{"formula": "cubic Ra2CeRuO6", "sg": "Fm-3m", "xc": "r2SCAN", "average Bader volume of Ra [Å^3]": 25.1, "average Bader volume of Ce [Å^3]": 15.1, "average Bader volume of Ru [Å^3]": 10.6, "average Bader volume of O [Å^3]": 13.0}
{"formula": "double perovskite Ba2ScSbO6", "xc": "r2SCAN", "average Bader volume of Ba [Å^3]": 21.5, "average Bader volume of Sc [Å^3]": 8.3, "average Bader volume of Sb [Å^3]": 8.7, "average Bader volume of O [Å^3]": 13.2}
{"formula": "orthorhombic PtCu2Zn", "sg": "Pmmn", "xc": "r2SCAN", "average Bader volume of Pt [Å^3]": 18.6, "average Bader volume of Cu [Å^3]": 11.2, "average Bader volume of Zn [Å^3]": 10.8}
{"formula": "Y2Sc3S4", "sg": "P-3m1", "xc": "r2SCAN", "average Bader volume of Y [Å^3]": 14.8, "average Bader volume of Sc [Å^3]": 17.0, "average Bader volume of S [Å^3]": 25.7}
{"formula": "Ti2Pd9Sn", "sg": "P4/mmm", "xc": "r2SCAN", "average Bader volume of Ti [Å^3]": 9.6, "average Bader volume of Pd [Å^3]": 16.4, "average Bader volume of Sn [Å^3]": 15.6}
{"formula": "tetragonal CaAgInF6", "sg": "P42nm", "xc": "r2SCAN", "average Bader volume of Ag [Å^3]": 20.4, "average Bader volume of Ca [Å^3]": 12.1, "average Bader volume of In [Å^3]": 11.3, "average Bader volume of F [Å^3]": 16.4}
{"formula": "trigonal HfTi4Se10", "sg": "P-3m1", "xc": "r2SCAN+rVV10", "average Bader volume of Hf [Å^3]": 12.5, "average Bader volume of Ti [Å^3]": 9.6, "average Bader volume of Se [Å^3]": 28.9}
{"formula": "La2Ni3IrGe4", "sg": "P4mm", "xc": "r2SCAN", "average Bader volume of La [Å^3]": 20.4, "average Bader volume of Ni [Å^3]": 14.7, "average Bader volume of Ir [Å^3]": 22.6, "average Bader volume of Ge [Å^3]": 17.1}
{"formula": "hexagonal Ba4RuCuZn2", "sg": "P-6m2", "xc": "r2SCAN+rVV10", "average Bader volume of Ba [Å^3]": 46.5, "average Bader volume of Ru [Å^3]": 30.5, "average Bader volume of Cu [Å^3]": 24.8, "average Bader volume of Zn [Å^3]": 23.1}
{"formula": "triclinic K4PuO4", "sg": "P-1", "xc": "r2SCAN+rVV10", "average Bader volume of K [Å^3]": 27.6, "average Bader volume of Pu [Å^3]": 15.6, "average Bader volume of O [Å^3]": 17.0}
{"formula": "YAu4Sn2", "sg": "R-3m", "xc": "r2SCAN", "average Bader volume of Y [Å^3]": 15.4, "average Bader volume of Au [Å^3]": 25.1, "average Bader volume of Sn [Å^3]": 19.3}
{"formula": "tetragonal Sr2AgGa7", "sg": "P-4m2", "xc": "r2SCAN", "average Bader volume of Sr [Å^3]": 19.3, "average Bader volume of Ag [Å^3]": 22.9, "average Bader volume of Ga [Å^3]": 21.3}